Simulation summary

crystal & symmetry & system & theory & result \\
\hline
TaNb6Ag & Pm-3 & - & BLYP & volume 19.0 Å³/atom \\
cubic MgPd2Sn & Fm-3m, cubic & - & BEEF-vdW & volume 17.5 Å³/atom \\
monoclinic ZnCdOS & Cc, monoclinic & - & GGA-PBEsol & calculated band gap 0.53 eV \\
Au7Sn & Fm-3m & - & PET-MAD-S 1.6 (machine-learned potential) & longitudinal speed of sound in a polycrystal 2.795 km/s; transverse speed of sound in a polycrystal 0.921 km/s; elastic Debye temperature 118.2 K \\
tetragonal HfIn2 & P4/mmm, tetragonal & - & vdW-DF-C09 & resistivity times mean free path, ρλ (in the basal plane) 9.370 10⁻¹⁶ Ω m²; resistivity times mean free path, ρλ (along c) 16.82 10⁻¹⁶ Ω m² \\
cubic TiMnRhGe & F-43m, cubic & - & RPA@r2SCAN & energy of formation -0.61 eV/atom \\
trigonal CsLiNiF6 & P312, trigonal & - & PET-OMAD-S (machine-learned potential) & bulk modulus 27 GPa \\
tetragonal Y2TiInN & P4/mmm, tetragonal & - & r2SCAN+SOC & net moment 0.36 μB/atom \\
tetragonal ordered AlP0.4As0.6 & I-4m2, tetragonal & using the Ga5P2As3 cell parameters & PBE0 & calculated band gap 2.75 eV \\
rhombohedral In2Al5P3Sb4 & R3m, rhombohedral & - & SevenNet-0 (machine-learned potential) & lowest optical phonon at the zone centre (negative if imaginary) 22.00 cm⁻¹ \\
hexagonal TiAuAl & P-6m2, hexagonal & - & r²SCAN & volume 16.5 Å³/atom \\
monoclinic Sr2K3TlO4 & Cm, monoclinic & - & MACE-MPA-0+D3(BJ) (machine-learned potential) & volume 21.1 Å³/atom \\